Calculated properties

rev-vdW-DF2//r²SCAN+rVV10 predicts that the ligand transfer F* + SiBr4 → Br* + SiFBr3, which hands Br to a top Sc atom (originally bonded to 5 F) on (100) ScF<sub>3</sub> at the fivefold site (periodic surface cell, 1.62 nm² in area) (remark: r2SCAN+rVV10 missed its lab check on barriers) has an activation barrier (from the adsorbed state) of 0.26 eV, a transition-state energy (relative to the separated reactants) of -0.29 eV and a reverse barrier (from the adsorbed products) of 0.36 eV.
r²SCAN+rVV10 on rescaled rev-vdW-DF2 geometries predicts that substitutional I on one Sc site 2.6 Å below the Sc-terminated ScSi(010) surface (c shortest, b longest axis (c < a < b)) (remark: the same calculation in rev-vdW-DF2 missed its lab check on pure metals; reference state: run without spin, though it may be magnetic; reference state: metastable, as a structure with a displaced host atom lies lower) has a segregation energy (from the like site 4.8 Å deep, negative if this site is favored) of -0.04 eV.
HSE06 on r²SCAN geometries gives an In atom (bonded to 5 O; 3.20 Å from the defect) at an O vacancy holding one H (charge +1; as H on metal; the missing O was bonded to 1 In and 2 Ga; nearest metals In at 1.6 Å, Ga at 1.9 Å, Ga at 3.2 Å, In at 3.2 Å and Ga at 3.3 Å) in amorphous In-Ga-O with In:Ga = 2:1 (remark: such values missed their lab check, which had only other elements; a learned potential made the glass; includes a lasting rearrangement of the glass) a quadrupole coupling C_Q of ¹¹⁵In of -244 MHz.
rev-vdW-DF2 predicts that Sc(Me-amd)3 adsorbed on Al/Sc-terminated Al3Sc(111) precovered with 2.5 CH3CH(CH2)CH3 per nm² (2.03 nm² cell, Me-amd: N,N'-dimethylacetamidinate) has a longest Sc-C bond length within the adsorbate of 2.62 Å and a longest C-C bond length within the adsorbate of 1.51 Å.
binary-encounter-Bethe (BEB) theory on Hartree-Fock orbitals with an ωB97M-V threshold gives gaseous Nb(tBu)Cl4 (name: (tert-butyl)tetrachloroniobium) (remark: not checked against measurements) a peak total electron-impact ionization cross section of 25.9 Å² and an electron energy at the peak of the ionization cross section of 74 eV.
r²SCAN + one-dimensional multiphonon theory with HSE06 coupling gives the platinum–fluorine complex (Pt<sub>Si</sub>–F<sub>i</sub>) in diamond cubic silicon (Fd-3m, no. 227) (N↑ − N↓ equivalent to 1 μB at q = 0 and 0 μB at q = -1, higher-lying local minimum at q = 0) (remark: from an extrapolated curve; other routes probably dominate; such values missed their lab check badly, and real capture can be far faster) a direct multiphonon capture cross-section at 300 K (hole capture at charge -1) of 4.9e-16 cm².
r²SCAN+rVV10//rev-vdW-DF2 gives Si<sub>3</sub>H<sub>8</sub>* dissociation to SiH<sub>3</sub>SiH<sub>2</sub>SiH<sub>2</sub>* + H* on the Si-terminated (011) surface of MnP-type RhSi, axes ordered b < a < c, with a precoverage of 12.6 Si per nm² (slab area 1.58 × 10⁻¹⁴ cm² per cell) (remark: the same calculation in rev-vdW-DF2 missed its lab check on clean surfaces' barriers; the search may have missed a lower arrangement of the layer; the clean surface was searched harder than the layer; it binds differently on the clean surface) an energy of the transition state less that on the clean surface, both relative to the gas of 1.04 eV.
r2SCAN meta-GGA predicts that an O atom (bonded to 1 In and 3 Zn at 1.94 to 2.14 Å) in amorphous In-Zn-O with In:Zn = 1:2 (quenched, defect-free, sample ID 5) (remark: such values missed their lab check; a learned potential made the glass) has a quadrupole coupling C_Q of ¹⁷O of -1.26 MHz and a field-gradient asymmetry η of 0.76.
r²SCAN+rVV10 predicts that a Pca2_1 Hf<sub>0.5</sub>Zr<sub>0.5</sub>O<sub>2</sub>(111) ferroelectric capacitor with Ir(111) electrodes under short-circuit boundary conditions (6 cation planes thick, ordered alloy, fcc Ir strained to fit the film, abrupt single-domain model, polarization counted from cubic fluorite, with 1/2 O removed for each outermost cation at its top interface, polarized toward the top interface) (remark: not checked against measurements) has a shift of the top interface's electron barrier from the stoichiometric interface's of -0.32 eV.
HSEsol gives the magnesium–magnesium complex (MgSi–MgSi) in quartz (silicon dioxide) (P3<sub>2</sub>21, no. 154) (ground-state structure at each charge state q) (remark: not checked against measurements) a transition level above valence band (0/-1) of 3.16 eV.
RPBE//r²SCAN+rVV10 predicts that the reaction Cd(OCH3)2* → Cd vacancy + Cd(OCH3)2(g) at a top Cd atom (originally bonded to 7 F) on CdF<sub>2</sub>(111) surface (periodic surface cell, 1.50 nm² in area) (remark: not checked against measurements; a state may be metastable) has a desorption energy of the etch product of 2.37 eV.
r²SCAN+rVV10//rev-vdW-DF2 predicts that HCl* → Cl* + H* on Si-terminated Mo<sub>3</sub>Si(110) with 11.8 O/nm² precoverage (slab area 1.35 × 10⁻¹⁴ cm² per cell) (remark: the same calculation in rev-vdW-DF2 missed its lab check on clean surfaces' barriers; the surface itself rearranges; an adsorbed state may be short-lived; the layer has a lower arrangement that the search missed) has an activation barrier from the adsorbed reactant of 0.71 eV.
r2SCAN meta-GGA gives tin-site bismuth (BiSn) in rutile stannic oxide (μ<sub>tot</sub>(q = +1) = 0 μB, μ<sub>tot</sub>(q = 0) = 1 μB) (remark: from an extrapolated curve; such barriers missed their lab check, and real ones can be far lower) a classical capture barrier from the configuration-coordinate curves (electron capture at charge +1) of 0.07 eV, a Marcus capture barrier (electron capture at charge +1) of 0.08 eV and a Marcus capture barrier (hole capture at charge 0) of 0.16 eV.
harmonic transition-state theory on RPBE//rev-vdW-DF2 gives the reaction AlH(Cp)* → Al(Cp)* + H* on Al/Cu-terminated η2-CuAl(001) (axes b < c < a) a log10 of the forward rate constant in s⁻¹ (200 °C) of 10.6, a log10 of the forward rate constant in s⁻¹ (300 °C) of 11.1, a log10 of the forward rate constant in s⁻¹ (400 °C) of 11.3 and a log10 of the backward rate constant in s⁻¹ (300 °C, per site at unit coverages) of 11.2.
r²SCAN on HSE06 geometries predicts that the aluminum–oxygen complex (AlC–OC) in cubic diamond (carbon) (charge -2, spin 1/2, about C1 symmetry, nucleus: C with 3 C at 1.47 to 1.54 Å and 1 Al at 2.21 Å, 2.92 Å from the atom with the most spin) (remark: in a test radical the isotropic part was over 25% off the all-electron value) has an isotropic ¹³C hyperfine coupling a of 31.1 MHz and an axial ¹³C hyperfine coupling b (A∥ = a + 2b) of 5.07 MHz.
r²SCAN+rVV10//rev-vdW-DF2 predicts that *N<sub>2</sub>H<sub>4</sub> + *F → *NH<sub>2</sub>NH + *HF on Ir(100) (remark: the same calculation in rev-vdW-DF2 missed its lab check; a lower minimum lies just before the saddle) has an activation barrier from the separately adsorbed reactants of 0.44 eV.